Computed values

Compound	Symmetry	System	Method	Remark	Result
cubic Al	Fm$\bar{3}$m, no. 225	pair of substitutional cobalt (replacing aluminum) and interstitial oxygen atoms, 108-atom host supercell, defects separated by 2.10 Å, no host atom adjacent to both, 3 aluminum atoms next to the oxygen	r2SCAN meta-GGA	-	atomic magnetic moment of cobalt 1.01 μB; atomic magnetic moment of oxygen 0.01 μB
hexagonal Os	P6$_{3}$/mmc, no. 194	vacancy-assisted Co migration, substitutional on the Os site, paired with V_Os	PBEsol on r2SCAN geometries	-	local magnetic moment on Co in the most stable configuration 0.0 μB
trigonal NV$_{2}$	P$\bar{3}$1m, no. 162	vacancy-assisted Co migration, on the V sublattice, in a pair with one V vacancy	HSE06 on r2SCAN geometries	a hybrid on so coarse a k-mesh is unreliable in a metal	local magnetic moment on Co in the most stable configuration 1.82 μB
Ta	Im-3m	Co migration by the vacancy mechanism, on Ta's site, paired with a vacancy of Ta	PBEsol on r2SCAN geometries	-	magnetic moment of Co at the transition state 0.62 μB
CdSe	P63mc	Co on Cd's site at the I2 stacking fault on (0001), charge 0	r2SCAN meta-GGA	-	magnetic moment of Co at the site nearest the fault plane 2.49 μB; local magnetic moment on Co in the bulk-like region away from the fault 2.50 μB
hexagonal Ru	P6$_{3}$/mmc, no. 194	Co substituting for Ru at the I2 intrinsic stacking fault on (0001)	r2SCAN meta-GGA	-	magnetic moment of Co at the site nearest the fault plane 1.80 μB; local magnetic moment on Co in the bulk-like region away from the fault 1.57 μB
cubic AlRu	Pm$\bar{3}$m, no. 221	substitutional Co on the Al sublattice at an anti-phase boundary on (110), shift vector 1/2[1$\bar{1}$1], laterally offset from the ideal fault structure	r2SCAN meta-GGA	this method probably overstates the magnetism	magnetic moment of Co at the site nearest the fault plane 2.08 μB; local magnetic moment on Co in the bulk-like region away from the fault 2.12 μB
hexagonal AlCTi$_{2}$	P6$_{3}$/mmc, no. 194	Co hopping between interstitial positions	HSE06 on r2SCAN geometries	a hybrid on so coarse a k-mesh is unreliable in a metal	magnetic moment of Co at the transition state 1.76 μB
tetragonal Al$_{3}$Ti	I4/mmm, no. 139	vacancy-assisted Co migration, substitutional on the Al site, paired with V_Al	RPBE on r2SCAN geometries	-	magnetic moment of Co at the transition state 1.29 μB
cubic Al$_{3}$Sc	Pm$\bar{3}$m, no. 221	vacancy-assisted Co migration, substitutional on the Al site, paired with V_Al	PBEsol on r2SCAN geometries	-	magnetic moment of Co at the transition state 0.11 μB
trigonal CTa$_{2}$	P$\bar{3}$m1, no. 164	vacancy-assisted Co migration, substitutional on the Ta site, paired with V_Ta	PBEsol on r2SCAN geometries	-	local magnetic moment on Co in the most stable configuration 0.0 μB
cubic Ir	Fm$\bar{3}$m, no. 225	vacancy-assisted Co migration, substitutional on the Ir site, paired with V_Ir	optB86b-vdW on r2SCAN geometries	-	local magnetic moment on Co in the most stable configuration 0.77 μB
W	Im-3m	Co on W's site at the top of the slip by 1/2[1-11] on (110)	r2SCAN meta-GGA	-	magnetic moment of Co at the site nearest the fault plane 1.73 μB; local magnetic moment on Co in the bulk-like region away from the fault 1.89 μB
hexagonal Si$_{3}$Ti$_{5}$	P6$_{3}$/mcm, no. 193	Co hopping between interstitial positions	r2SCAN meta-GGA	-	magnetic moment of Co at the transition state 0.56 μB; V$_{rel}$ (saddle point) 10.2 Å^3; d$_{min}$(Co-Ti) at the TS 2.23 Å; d$_{min}$(Co-Si) at the TS 2.64 Å
RuTi	Pm-3m	Co migration by the vacancy mechanism, on Ru's site, paired with a vacancy of Ru	PBEsol on r2SCAN geometries	-	magnetic moment of Co at the transition state 0.0 μB
hexagonal CMo	P$\bar{6}$m2, no. 187	Co hopping between interstitial positions	optB86b-vdW on r2SCAN geometries	-	magnetic moment of Co at the transition state 0.0 μB